La2NiS (space group Cmcm)
functional: r²SCAN
small-sphere absorption in water over the 400–700 nm range: 29 μm²/μm³
small-sphere absorption in water over the 700–1350 nm range: 7.2 μm²/μm³

Sc3Pd2Au3 (space group P-62m)
functional: r²SCAN
small-sphere absorption in water over the 400–700 nm range: 20 μm²/μm³
small-sphere absorption in water over the 700–1350 nm range: 6.0 μm²/μm³

LaPdSbH (space group P3m1)
functional: r²SCAN
small-sphere absorption in water over the 400–700 nm range: 15 μm²/μm³
small-sphere absorption in water over the 700–1350 nm range: 11 μm²/μm³

DyAlGe (space group Cmcm)
functional: r²SCAN
small-sphere absorption in water over the 400–700 nm range: 11 μm²/μm³
small-sphere absorption in water over the 700–1350 nm range: 4.4 μm²/μm³

Sr3Au4Al4 (space group Immm)
functional: r²SCAN
small-sphere absorption in water over the 400–700 nm range: 21 μm²/μm³
small-sphere absorption in water over the 700–1350 nm range: 6.6 μm²/μm³

Ti2V2Al3 (space group Cmmm)
functional: r²SCAN
small-sphere absorption in water over the 400–700 nm range: 14 μm²/μm³
small-sphere absorption in water over the 700–1350 nm range: 4.7 μm²/μm³

BaCaAg10 (space group Pmmm)
functional: r²SCAN
small-sphere absorption in water over the 400–700 nm range: 54 μm²/μm³
small-sphere absorption in water over the 700–1350 nm range: 3.4 μm²/μm³

Sr4Ge5Si2 (space group P2/m)
functional: r²SCAN
small-sphere absorption in water over the 400–700 nm range: 14 μm²/μm³
small-sphere absorption in water over the 700–1350 nm range: 8.9 μm²/μm³

Mn2CoSi (space group I4/mmm)
functional: r²SCAN
small-sphere absorption in water over the 400–700 nm range: 9.4 μm²/μm³
small-sphere absorption in water over the 700–1350 nm range: 4.2 μm²/μm³

ScCuIn (space group P-6m2)
functional: r²SCAN
small-sphere absorption in water over the 400–700 nm range: 21 μm²/μm³
small-sphere absorption in water over the 700–1350 nm range: 5.9 μm²/μm³

K3Ag (space group Fm-3m)
functional: r²SCAN
small-sphere absorption in water over the 400–700 nm range: 83 μm²/μm³
small-sphere absorption in water over the 700–1350 nm range: 6.7 μm²/μm³

Sr2Zn4Ga (space group P2_1/m)
functional: r²SCAN
small-sphere absorption in water over the 400–700 nm range: 19 μm²/μm³
small-sphere absorption in water over the 700–1350 nm range: 4.9 μm²/μm³

ScPS (space group Pnma)
functional: r²SCAN
small-sphere absorption in water over the 400–700 nm range: 5.9 μm²/μm³
small-sphere absorption in water over the 700–1350 nm range: 1.9 μm²/μm³

CaCuZn (space group C2/m)
functional: r²SCAN
small-sphere absorption in water over the 400–700 nm range: 24 μm²/μm³
small-sphere absorption in water over the 700–1350 nm range: 4.8 μm²/μm³

ZrNi5Si (space group P4/mmm)
functional: r²SCAN
small-sphere absorption in water over the 400–700 nm range: 11 μm²/μm³
small-sphere absorption in water over the 700–1350 nm range: 2.5 μm²/μm³

FeNi2ZnC (space group P4/mmm)
functional: r²SCAN
small-sphere absorption in water over the 400–700 nm range: 18 μm²/μm³
small-sphere absorption in water over the 700–1350 nm range: 4.3 μm²/μm³

YSc2In (space group P4/mmm)
functional: r²SCAN
small-sphere absorption in water over the 400–700 nm range: 24 μm²/μm³
small-sphere absorption in water over the 700–1350 nm range: 5.3 μm²/μm³

YSc2Zr (space group Amm2)
functional: r²SCAN
small-sphere absorption in water over the 400–700 nm range: 16 μm²/μm³
small-sphere absorption in water over the 700–1350 nm range: 4.9 μm²/μm³

Sr3Pd2Cu2Ge4 (space group Immm)
functional: r²SCAN
small-sphere absorption in water over the 400–700 nm range: 26 μm²/μm³
small-sphere absorption in water over the 700–1350 nm range: 9.6 μm²/μm³

MgZn4Ga4 (space group I4/mmm)
functional: r²SCAN
small-sphere absorption in water over the 400–700 nm range: 4.1 μm²/μm³
small-sphere absorption in water over the 700–1350 nm range: 1.1 μm²/μm³

Zr3NbN4 (space group R-3m)
functional: r²SCAN
small-sphere absorption in water over the 400–700 nm range: 52 μm²/μm³
small-sphere absorption in water over the 700–1350 nm range: 0.98 μm²/μm³

TiNiZn2 (space group I4/mmm)
functional: r²SCAN
small-sphere absorption in water over the 400–700 nm range: 14 μm²/μm³
small-sphere absorption in water over the 700–1350 nm range: 5.6 μm²/μm³

LaMgNiSi2 (space group I-4m2)
functional: r²SCAN
small-sphere absorption in water over the 400–700 nm range: 14 μm²/μm³
small-sphere absorption in water over the 700–1350 nm range: 6.3 μm²/μm³

CuZnSe2 (space group Pmn2_1)
functional: r²SCAN
small-sphere absorption in water over the 400–700 nm range: 13 μm²/μm³
small-sphere absorption in water over the 700–1350 nm range: 27 μm²/μm³

cubic Laves phase PuAl2
functional: r²SCAN
small-sphere absorption in water over the 400–700 nm range: 13 μm²/μm³
small-sphere absorption in water over the 700–1350 nm range: 5.0 μm²/μm³

NbRuPd2 (space group Pmma)
functional: r²SCAN
small-sphere absorption in water over the 400–700 nm range: 8.0 μm²/μm³
small-sphere absorption in water over the 700–1350 nm range: 3.1 μm²/μm³

SrIn4 (space group C2/m)
functional: r²SCAN
small-sphere absorption in water over the 400–700 nm range: 11 μm²/μm³
small-sphere absorption in water over the 700–1350 nm range: 3.9 μm²/μm³

La5ScZn6 (space group Immm)
functional: r²SCAN
small-sphere absorption in water over the 400–700 nm range: 18 μm²/μm³
small-sphere absorption in water over the 700–1350 nm range: 5.2 μm²/μm³

WMn5 (space group F-43m)
functional: r²SCAN
small-sphere absorption in water over the 400–700 nm range: 9.5 μm²/μm³
small-sphere absorption in water over the 700–1350 nm range: 2.8 μm²/μm³

VFe2Zn (space group P4/mmm)
functional: r²SCAN
small-sphere absorption in water over the 400–700 nm range: 11 μm²/μm³
small-sphere absorption in water over the 700–1350 nm range: 3.0 μm²/μm³

BaNi (space group P6_3/mmc)
functional: r2SCAN+rVV10
small-sphere absorption in water over the 400–700 nm range: 19 μm²/μm³
small-sphere absorption in water over the 700–1350 nm range: 8.5 μm²/μm³

TiNiGa (space group P-62m)
functional: r²SCAN
small-sphere absorption in water over the 400–700 nm range: 11 μm²/μm³
small-sphere absorption in water over the 700–1350 nm range: 3.1 μm²/μm³